First-principles data

[r2SCAN meta-GGA] cubic AlNi (space group Pm-3m), tensile axis [100], superimposed isotropic tension held at 2 GPa, remaining stresses relaxed, with the hydrostatically expanded crystal as the stress and strain reference: ΔV/V0 at 30% tensile strain = 6.5 %, ΔV/V0 at 32.5% tensile strain = 7.8 %, ΔV/V0 at 35% tensile strain = 9.1 %, ΔV/V0 at 37.5% tensile strain = 10.5 %
[r2SCAN meta-GGA] orthorhombic TiSi2 (space group Fddd), C54 phase, lattice parameters b < a < c, loaded normal to the (010) planes, cell laterally clamped (remark: past the first instability in r2SCAN): ΔV/V0 at 18% tensile strain = 18.0 %, ΔV/V0 at 19.4% tensile strain = 19.4 %, ΔV/V0 at 21% tensile strain = 21.0 %, ΔV/V0 at 24% tensile strain = 24.0 %
[r2SCAN meta-GGA] IrO2 (space group P42/mnm), rutile-type structure, in shear on (010) along [001], other stresses relaxed (remark: run without spin, though a magnetic state lies lower at the highest stress): shear-induced dilatation at 42% shear strain = -1.0 %
[r2SCAN meta-GGA] Cu (space group Fm-3m), ordered alloy formed by replacing 1 out of every 16 Cu atoms with Cr, neutral Im-3m Cu15Cr cell, [110] uniaxial tensile loading, all other stresses relaxed to zero: ΔV/V0 at 1% tensile strain = 0.3 %, ΔV/V0 at 2.5% tensile strain = 0.7 %, ΔV/V0 at 5% tensile strain = 1.3 %, ΔV/V0 at 6.2% tensile strain = 1.4 %, ΔV/V0 at 7.5% tensile strain = 1.5 %, ΔV/V0 at 8.1% tensile strain = 1.6 %
[r2SCAN meta-GGA] PtAl2 (space group Fm-3m), fluorite-type structure, under a constant hydrostatic pressure of 4 GPa, in tension along [100], other stresses relaxed, stress and strain counted from the hydrostatic state (remark: past the first instability in r2SCAN): ΔV/V0 at 55% tensile strain = 16.7 %, ΔV/V0 at 57.5% tensile strain = 17.8 %, ΔV/V0 at 60% tensile strain = 18.8 %, ΔV/V0 at 62.5% tensile strain = 19.8 %
[r2SCAN meta-GGA] BeTe (space group F-43m), in tension along [110], other stresses relaxed: ΔV/V0 at 30% tensile strain = 13.5 %, ΔV/V0 at 32.5% tensile strain = 14.3 %
[r2SCAN meta-GGA] cubic AlAs (space group F-43m), under [111] uniaxial compressive stress: change in volume when compressed to 12% strain = -6.9 %, change in volume when compressed to 14% strain = -8.0 %, change in volume when compressed to 16% strain = -9.1 %, change in volume when compressed to 18% strain = -10.3 %
[r2SCAN meta-GGA] cubic GaSb (space group F-43m), under [111] uniaxial compressive stress: change in volume when compressed to 0.8% strain = -0.5 %, change in volume when compressed to 2% strain = -1.3 %, change in volume when compressed to 4% strain = -2.5 %, change in volume when compressed to 6% strain = -3.5 %, change in volume when compressed to 8% strain = -4.5 %, change in volume when compressed to 10% strain = -5.5 %
[r2SCAN meta-GGA] CoSi2 (space group Fm-3m), fluorite-type structure, under a constant hydrostatic tension of 2 GPa, in shear on (001) along [110], other stresses relaxed, stress and strain counted from the hydrostatic state: shear-induced dilatation at 1.4% shear strain = 0.0 %, shear-induced dilatation at 3.5% shear strain = 0.0 %, shear-induced dilatation at 7% shear strain = 0.1 %, shear-induced dilatation at 10.5% shear strain = 0.3 %
[r2SCAN meta-GGA] cubic InAs (space group F-43m), stretched along [111] with all other stress components relaxed to a constant 8 GPa hydrostatic pressure, stress and strain in excess of their hydrostatic values: ΔV/V0 at 30% tensile strain = 9.4 %
[r2SCAN meta-GGA] hexagonal CdSe (space group P6_3mc), wurtzite-type, stretched along [2-1-10] with transverse and shear stresses relaxed to zero: ΔV/V0 at 23.1% tensile strain = -5.2 %
[r2SCAN meta-GGA] cubic HfN (space group Fm-3m), (110)[1-10] shear loading, all other σij = 0 (remark: past the first instability in r2SCAN): shear-induced dilatation at 10.5% shear strain = 1.8 %, shear-induced dilatation at 14% shear strain = 3.2 %, shear-induced dilatation at 16.2% shear strain = 4.3 %, shear-induced dilatation at 17.5% shear strain = 5.0 %, shear-induced dilatation at 19.2% shear strain = 5.9 %, shear-induced dilatation at 21% shear strain = 6.9 %
[r2SCAN meta-GGA] GaAs (space group F-43m), ordered alloy formed by replacing 1 out of every 8 As atoms with N, charge-neutral Ga8As7N cell with F-43m symmetry, under [111] uniaxial tensile stress, remaining stresses zero (remark: the structure may change to another form before the highest stress): ΔV/V0 at 20.3% tensile strain = 17.0 %, ΔV/V0 at 21.6% tensile strain = 18.3 %
[r2SCAN meta-GGA] tetragonal ZrO2 (space group P4_2/nmc), tetragonal structure, uniaxial tension along [110], other stresses relaxed (remark: past the first instability in r2SCAN): ΔV/V0 at 5% tensile strain = 3.4 %, ΔV/V0 at 7.5% tensile strain = 5.3 %, ΔV/V0 at 10% tensile strain = 7.3 %, ΔV/V0 at 12.5% tensile strain = 9.4 %, ΔV/V0 at 15% tensile strain = 11.6 %, ΔV/V0 at 17.5% tensile strain = 14.0 %
[r2SCAN meta-GGA] cubic NbC (space group Fm-3m), [100] tensile deformation with full transverse and shear relaxation (remark: past the first instability in r2SCAN): ΔV/V0 at 7.5% tensile strain = 5.2 %, ΔV/V0 at 10% tensile strain = 7.0 %, ΔV/V0 at 12.5% tensile strain = 8.8 %, ΔV/V0 at 15% tensile strain = 10.6 %, ΔV/V0 at 17.5% tensile strain = 12.4 %, ΔV/V0 at 20% tensile strain = 14.3 %
[r2SCAN meta-GGA] tetragonal SiO2 (space group P4_12_12), α-cristobalite type, uniaxial-stress tension in the [110] direction, remaining stresses relaxed (remark: past the first instability in r2SCAN): ΔV/V0 at 7.5% tensile strain = 9.7 %, ΔV/V0 at 10% tensile strain = 13.7 %, ΔV/V0 at 12.5% tensile strain = 17.7 %, ΔV/V0 at 13.1% tensile strain = 18.9 %, ΔV/V0 at 13.8% tensile strain = 20.0 %, ΔV/V0 at 14.4% tensile strain = 20.5 %
[DFT (PBEsol)] hexagonal Co (space group P6_3/mmc), under uniaxial strain perpendicular to (0001), in-plane lattice parameters fixed: ΔV/V0 at 1.2% tensile strain = 1.2 %, ΔV/V0 at 3% tensile strain = 3.0 %, ΔV/V0 at 6% tensile strain = 6.0 %, ΔV/V0 at 9% tensile strain = 9.0 %
[r2SCAN meta-GGA] Mo (space group Im-3m), ordered alloy with Fe on 1 of 16 Mo sites, neutral Mo15Fe cell of symmetry Pm-3m, in tension along [100], other stresses relaxed: ΔV/V0 at 1% tensile strain = 0.5 %, ΔV/V0 at 2.5% tensile strain = 1.2 %, ΔV/V0 at 5% tensile strain = 2.4 %, ΔV/V0 at 7.5% tensile strain = 3.4 %, ΔV/V0 at 10% tensile strain = 4.3 %, ΔV/V0 at 11.2% tensile strain = 4.6 %
[r2SCAN meta-GGA] cubic ScN (space group Fm-3m), (001)[110] shear loading, all other σij = 0: shear-induced dilatation at 1.4% shear strain = 0.0 %, shear-induced dilatation at 3.5% shear strain = 0.0 %, shear-induced dilatation at 7% shear strain = 0.0 %, shear-induced dilatation at 10.5% shear strain = -0.1 %, shear-induced dilatation at 14% shear strain = -0.1 %, shear-induced dilatation at 17.5% shear strain = 0.0 %
[DFT (PBEsol)] cubic Ni (space group Fm-3m), (110)[001] shear loading, all other σij = 0: shear-induced dilatation at 1.4% shear strain = 0.0 %, shear-induced dilatation at 3.5% shear strain = 0.1 %, shear-induced dilatation at 7% shear strain = 0.5 %, shear-induced dilatation at 10.5% shear strain = 1.0 %, shear-induced dilatation at 14% shear strain = 1.7 %
[r2SCAN meta-GGA] cubic SrF2 (space group Fm-3m), fluorite structure, uniaxial tension along [100], all other stress components relaxed (remark: past the first instability in r2SCAN): ΔV/V0 at 32.5% tensile strain = 22.2 %, ΔV/V0 at 35% tensile strain = 25.0 %, ΔV/V0 at 37.5% tensile strain = 28.2 %, ΔV/V0 at 40% tensile strain = 31.7 %, ΔV/V0 at 42.5% tensile strain = 35.1 %, ΔV/V0 at 45% tensile strain = 38.7 %
[r2SCAN meta-GGA] cubic ZrN (space group Fm-3m), under [110] uniaxial compressive stress (remark: past the first instability in r2SCAN): change in volume when compressed to 22% strain = -11.5 %, change in volume when compressed to 24% strain = -12.5 %, change in volume when compressed to 26% strain = -12.8 %, change in volume when compressed to 28% strain = -13.2 %, change in volume when compressed to 28.5% strain = -12.9 %, change in volume when compressed to 29% strain = -13.1 %
[r2SCAN meta-GGA] GaN (space group F-43m), in tension along [110], other stresses relaxed: ΔV/V0 at 1% tensile strain = 0.5 %, ΔV/V0 at 2.5% tensile strain = 1.2 %, ΔV/V0 at 5% tensile strain = 2.2 %, ΔV/V0 at 7.5% tensile strain = 3.2 %, ΔV/V0 at 10% tensile strain = 4.0 %, ΔV/V0 at 12.5% tensile strain = 4.7 %
[r2SCAN meta-GGA] cubic SiC (space group F-43m), under [111] uniaxial compressive stress: change in volume when compressed to 12% strain = -9.0 %, change in volume when compressed to 14% strain = -10.3 %, change in volume when compressed to 16% strain = -11.5 %, change in volume when compressed to 18% strain = -12.6 %, change in volume when compressed to 20% strain = -13.6 %, change in volume when compressed to 22% strain = -14.6 %